DFT results

Zn₂GeSiN₄ (P2₁, no. 4) by HSE -> calculated smallest direct gap 4.13 eV, calculated E_g^SOC 4.13 eV
Al₃Cu₇Ca₂ (P2/m, no. 10) by r²SCAN -> elongation of the Wulff polyhedron 1.18, Wulff shape flatness 1.02, area fraction of the dominant facet family in the Wulff shape 13 %, mean specific surface energy of the Wulff polyhedron 1.324 J/m², energy of formation of a 5 nm nanocrystal -0.095 eV/atom, sphericity (Wulff construction) 0.96
BaCaPrBiO6 (P-1) by r2SCAN+rVV10 -> D_calc 6.58 g/cm³, E_compound − E_competing phases 66 meV/atom
InCoHf₂ (C2/m, no. 12) by r2SCAN+rVV10 -> calculated energy gap 0.00 eV
Ti₃B₂(2 0 1) (P4/mbm, no. 127) by r²SCAN -> surface formation energy 2.51 J/m²
HgInPSe (Pmn21) by r2SCAN+rVV10 -> mean specific surface energy of the Wulff polyhedron 0.47 J/m², area fraction of the dominant facet family in the Wulff shape 37 %, Wulff shape flatness 1.63
tau-Al₃Co₂₀B₆(1 1 1) by r²SCAN -> surface formation energy 2.28 J/m²
OsV (Pm3̄m, no. 221) by r²SCAN -> elastic shear modulus 142 GPa, Young's modulus E 367 GPa